Simulation summary

r²SCAN run on Ta2WC2 [P4/nmm] finished: V/N = 12 Å3/atom